GGA-PBE gives Na₄OBr₂ [I4/mmm] a modulus of rigidity (G) of 14.4 GPa and a Young's modulus E of 36 GPa.